Q: What does r²SCAN give for tetragonal Mn2FeCo (space group P4/mmm, No. 123)?
A: The formation energy is -0.02 eV/atom.

Task: estimate the r²SCAN result for monoclinic RbAgSnBi2 (space group P2, No. 3).
Answer: formation energy -0.16 eV/atom

Task: estimate the r²SCAN result for orthorhombic Ba2InF7 (space group Pna21, No. 33).
Answer: formation energy -3.68 eV/atom

Task: estimate the r²SCAN result for Sr2InAlO5 (space group Pbcm).
Answer: formation energy -2.82 eV/atom

Q: What does r2SCAN+rVV10 give for orthorhombic LuGa3O6 (space group Pna21, No. 33)?
A: The formation energy is -2.58 eV/atom.

Q: What does r2SCAN+rVV10 give for monoclinic InGa3Sb4 (space group C2, No. 5)?
A: The formation energy is -0.20 eV/atom.

Task: estimate the r²SCAN result for monoclinic Sc2PdGe (space group P21/m, No. 11).
Answer: formation energy -0.92 eV/atom

Q: What does r2SCAN+rVV10 give for orthorhombic NiS2 (space group Pbca, No. 61) (non-spin-polarized)?
A: The formation energy is -0.36 eV/atom.
Measurements on NiS2 (Pa-3) find a formation enthalpy of -130 kJ/mol.

Task: estimate the r²SCAN result for hexagonal Rh(NO2)3 (space group P63, No. 173).
Answer: formation energy -0.38 eV/atom

Task: estimate the r²SCAN result for trigonal AlF (space group P3, No. 143).
Answer: formation energy -2.53 eV/atom

Task: estimate the rev-vdW-DF2 result for Bi4PoTe4Se (space group R3m).
Answer: formation energy -0.24 eV/atom

Task: estimate the r²SCAN result for CdZnGeO3 (space group P21/c).
Answer: formation energy -1.35 eV/atom

Task: estimate the r²SCAN result for tetragonal Nb4MoN3 (space group I4mm, No. 107).
Answer: formation energy -0.94 eV/atom

Q: What does r2SCANh give for trigonal PrY3H6 (space group P-3m1, No. 164)?
A: The formation energy is -0.72 eV/atom.

Q: What does r2SCAN+rVV10 give for monoclinic AuCAs (space group Pm, No. 6)?
A: The formation energy is 0.04 eV/atom.

Task: estimate the r²SCAN result for monoclinic MnCr2S4 (space group C2/m, No. 12).
Answer: formation energy -1.08 eV/atom